Simulation summary

PET-OMat-S (machine-learned potential) predicts that ordered Hf0.5Zr0.5C [#166] (-2.4% strain applied along the [1-100] axis) has an energy difference ΔE with respect to the unstrained lattice of 9.078 meV/atom and an applied uniaxial stress (σ > 0 for tension) of -9.588 GPa. SevenNet-0 (machine-learned potential) predicts that L10 FeNi (-1.6% strain applied along the [001] axis) has an energy difference ΔE with respect to the unstrained lattice of 1.279 meV/atom and an applied uniaxial stress (σ > 0 for tension) of -2.263 GPa. DFT-PBEsol gives TaNO [#12] (+0.75% strain applied along the [010] axis) an energy difference ΔE with respect to the unstrained lattice of 0.680 meV/atom and an applied uniaxial stress (σ > 0 for tension) of 2.297 GPa. CHGNet 0.3.0 (machine-learned potential) gives Ga2AlN3 [P3m1] (+3% uniaxial strain along [11-20]) an energy difference ΔE with respect to the unstrained lattice of 4.673 meV/atom and an applied uniaxial stress (σ > 0 for tension) of 4.412 GPa. DFT (LDA) predicts that tetragonal PbO (-1.5% biaxial (001) strain at constant perpendicular cell length) has an energy difference ΔE with respect to the unstrained lattice of 4.952 meV/atom and an average in-plane stress (σ_xx + σ_yy)/2 (tensile > 0) of -2.666 GPa. DFT (LDA) gives Sc2LaS4I [#123] (-2% strain applied along the [100] axis) an energy difference ΔE with respect to the unstrained lattice of 1.711 meV/atom and an applied uniaxial stress (σ > 0 for tension) of -0.898 GPa. Tersoff (force field) predicts that CSi3 [P3m1] (+2.4% uniaxial strain along [0001]) has an energy difference ΔE with respect to the unstrained lattice of 7.055 meV/atom and an applied uniaxial stress (σ > 0 for tension) of 6.487 GPa. DFT-PBE predicts that ordered Al1.5Ga0.5O3 [#8] (ε_biax = +3% in the (010) plane) has an energy difference ΔE with respect to the unstrained lattice of 20.90 meV/atom and an average in-plane stress (σ_xx + σ_yy)/2 (tensile > 0) of 10.67 GPa. PET-OMat-S (machine-learned potential) predicts that tetragonal HgAg2I4 (ε_biax = -1.2% in the (001) plane) has an energy difference ΔE with respect to the unstrained lattice of 0.513 meV/atom and an average in-plane stress (σ_xx + σ_yy)/2 (tensile > 0) of -0.178 GPa. Tersoff (force field) predicts that ordered Si0.5Ge0.5 [#25] (ε_biax = +0.8% in the (001) plane) has an energy difference ΔE with respect to the unstrained lattice of 1.271 meV/atom and an average in-plane stress (σ_xx + σ_yy)/2 (tensile > 0) of 1.188 GPa. DFT-r2SCAN gives In2O3 [#152] (ε_biax = +0.5% in the (11-20) plane) an energy difference ΔE with respect to the unstrained lattice of 0.389 meV/atom and an average in-plane stress (σ_xx + σ_yy)/2 (tensile > 0) of 1.290 GPa. SevenNet-l3i5 (machine-learned potential) predicts that AlZr6Sb [#12] (ε_biax = +2% in the (001) plane) has an energy difference ΔE with respect to the unstrained lattice of 4.057 meV/atom and an average in-plane stress (σ_xx + σ_yy)/2 (tensile > 0) of 1.471 GPa.